| Crystal | Space group | Case | Theory | Remark | Result |
|---|---|---|---|---|---|
| monoclinic double perovskite MgLa<sub>2</sub>HfO<sub>6</sub> | - | S<sub>O</sub> defect (site 1 of 3), sublattice concentration 1/24 | MACE-MPA-0 (machine-learned potential) | - | ΔE<sub>sub</sub> 4.05 eV |
| Sr<sub>3</sub>SbO<sub>6</sub> | #148 | - | DFT (r2SCAN) | - | density of states within about 0.4 eV of the Fermi energy 0.839 states/eV per atom |
| Ti<sub>3</sub>Ge | #63 | - | r²SCAN+D3(BJ)-ATM | - | density of states within about 0.4 eV of the Fermi energy 0.939 states/eV per atom |
| TiNi<sub>3</sub>Zn<sub>2</sub> | #164 | Ag<sub>Zn</sub> defect (site 1 of 3), sublattice concentration 1/12 | r²SCAN+rVV10 | - | density of states within about 0.4 eV of the Fermi energy 0.654 states/eV per atom |
| Ti4N5 | I4/m | W substituting for Ti, 1 in 16 | hybrid DFT (HSE06) | - | density of states within about 0.4 eV of the Fermi energy 0.200 states/eV per atom |
| Nb<sub>3</sub>WMo<sub>8</sub> | #71 | - | hybrid DFT (HSE06) | - | density of states within about 0.4 eV of the Fermi energy 0.402 states/eV per atom |
| ordered In<sub>0.4</sub>Al<sub>0.6</sub>As | #8 | In<sub>Al</sub><sup>×</sup> defect (site 3 of 3), 30-atom host supercell, chemical potentials taken from the elemental phases | PET-OMat-S (machine-learned potential) | - | formation enthalpy 0.53 eV |
| ordered Mg<sub>0.2</sub>Cd<sub>0.8</sub>S(11-20) | #160 | 8.2 Å thick film | hybrid DFT (HSE06) | - | IP 6.69 eV |
| TiIrAl<sub>2</sub> | #119 | - | r²SCAN+SOC | - | density of states within about 0.2 eV of the Fermi energy 0.435 states/eV per atom; average band velocity magnitude at E<sub>F</sub> 4.523 10⁵ m/s |
| Zr2NbCN2 | I4/mmm | (001) surface, 13.7 Å film | TM | - | work function φ 2.44 eV |
| K2MnH6 | Fm-3m | (110) surface, 5.7 Å film | DFT (r2SCAN) | - | conduction band minimum below the vacuum level 2.36 eV |
| ordered AgTe<sub>0.5</sub>S<sub>1.5</sub> | #9 | - | TPSS | doubtful: it includes the strain energy of another functional's geometry | heat of formation 0.03 eV/atom |
| CdSbP(100) | #5 | 4.4 Å thick film | hybrid DFT (HSE06) | - | average nearest-neighbor distance 2.479 Å; vertical distance between the film's topmost and bottommost nuclei 3.489 Å; smallest interatomic separation 2.203 Å |
| ScZrAl | I4mm | Hf substituting for Zr, 1 in 9 | DFT (r2SCAN) | - | density of states within about 0.4 eV of the Fermi energy 0.755 states/eV per atom |
| beta-LaS<sub>2</sub> | - | - | hybrid DFT (HSE06) | - | calculated width of the largest electronic gap close to E<sub>F</sub> 1.287 eV; calculated highest occupied to lowest unoccupied eigenvalue gap 1.287 eV |
| Y<sub>5</sub>Ru<sub>4</sub>Ni(101) | #123 | 13.2 Å thick film | MVS | - | density of states within about 0.2 eV of the Fermi energy 0.634 states/eV per atom |